Simulation summary

Q: What does SevenNet-l3i5 (machine-learned potential) give for the (11-20) surface of BeCd3S2Te2 in R3m (6.3 Å film)?
A: The surface energy is 0.23 J/m2.

Task: estimate the HSEsol result for the (001) Ag2La4O surface in I4/mmm (film thickness 15.1 Å) (remark: doubtful: it includes the strain energy of another functional's geometry).
Answer: surface energy 0.73 J/m2

Q: What does PBEsol give for the (001) Au5In2 surface in C2/c (film thickness 3.8 Å)?
A: The surface energy is 0.83 J/m2.

Q: What does HSE12s give for the (10-10) Cu2SnZr surface in P6_3/mmc (film thickness 11.1 Å) (remark: doubtful: it includes the strain energy of another functional's geometry)?
A: The surface energy is 1.79 J/m2.

Task: estimate the HISS result for the (010) surface of In4GaAs2Sb3 in Imm2 (8.9 Å film) (remark: doubtful: it includes the strain energy of another functional's geometry).
Answer: surface energy 0.52 J/m2

Q: What does PET-OMAD-S (machine-learned potential) give for the (100) Si3TaTi2 surface in P2/m (film thickness 5.6 Å)?
A: The surface energy is 1.86 J/m2.

Task: estimate the HSE06 result for the (10-10) Mo3Si2V3 surface in R32 (film thickness 7.8 Å) (remark: doubtful: it includes the strain energy of another functional's geometry).
Answer: surface energy 3.07 J/m2

Q: What does r2SCAN give for the (11-20) MgSSe3Zn3 surface in P3m1 (film thickness 9.9 Å)?
A: The surface energy is 0.39 J/m2.

Task: estimate the LDA result for the (010) AsCoNi surface in Pnma (film thickness 7.0 Å) (remark: doubtful: it includes the strain energy of another functional's geometry).
Answer: surface energy 2.07 J/m2

Task: estimate the PBEsol result for the (110) CaRh2Y surface in P4/mmm (film thickness 4.8 Å).
Answer: surface energy 1.15 J/m2

Task: estimate the PBEsol result for the (100) surface of TbIr2Ge2 in P4/nmm (6.3 Å film).
Answer: surface energy 1.59 J/m2

Task: estimate the PET-OMAD-S (machine-learned potential) result for the (010) BiCuSnTe3 surface in P2_1/m (film thickness 8.5 Å).
Answer: surface energy 0.30 J/m2

Q: What does r2SCAN give for the (11-20) surface of BaAuGe in P-6m2 (11.1 Å film)?
A: The surface energy is 0.74 J/m2.

Task: estimate the SevenNet-l3i5 (machine-learned potential) result for the (11-20) As2LaMgNi2 surface in P-3m1 (film thickness 8.2 Å).
Answer: surface energy 0.82 J/m2

Task: estimate the PBEsol result for the (11-20) surface of Ti4GaSn in P-6m2 (4.6 Å film).
Answer: surface energy 1.66 J/m2

Q: What does HSE06 give for the (101) HfNNb2 surface in P4/nmm (film thickness 9.3 Å) (remark: doubtful: it includes the strain energy of another functional's geometry)?
A: The surface energy is 2.47 J/m2.